r2SCAN gives hydrogen interstitial at the coincident-site interface joining IrAl(110) to the O-terminated α-quartz-type SiO₂(0001) face (most stable site, one solute atom per 1.27 nm², matched at 10:6 surface cells, rotated by 0°, SiO2 strained by 1.4% and -0.6%) (remark: an idealized interface, with no sites tried inside the SiO2; the partner has distorted; the host has moments that may be an artifact) a closest H-Ir separation at the solute atom of 1.57 Å, a net atomic charge of the H solute (Bader) of -0.05 e and a Voronoi volume of the H solute of 16.4 Å3.